Calculated properties

According to Stillinger-Weber (force field), a two-dimensional structure of MoSTe has an in-plane ⟨Y2D⟩ of 75.23 N/m.
At the DFT (PBEsol) level, a two-dimensional structure of B3PN2 shows an in-plane ⟨Y2D⟩ of 208.5 N/m.
According to r2SCAN meta-GGA, a two-dimensional structure of cadmium bromide has an in-plane ⟨Y2D⟩ of 26.35 N/m.
According to r²SCAN+D3(BJ)-ATM, a two-dimensional structure of HAlSO has an in-plane ⟨Y2D⟩ of 158.3 N/m.
According to SevenNet-0 (machine-learned potential), a two-dimensional structure of VCr3O4Cl4 has an in-plane ⟨Y2D⟩ of 71.35 N/m and an enthalpy of mixing from the two-dimensional end members CrOCl and VOCl of the same structure type of 21.59 meV atom⁻¹.
According to MACE-MPA-0+D3(BJ) (machine-learned potential), a two-dimensional structure of B6PN5 has an in-plane ⟨Y2D⟩ of 120.9 N/m.
At the PET-OMat-S+D3(BJ) (machine-learned potential) level, a two-dimensional structure of InGa2Al3Te6 shows an in-plane ⟨Y2D⟩ of 52.86 N/m.
At the r2SCAN meta-GGA level, a two-dimensional structure of AlB2N3 shows an in-plane ⟨Y2D⟩ of 196.4 N/m.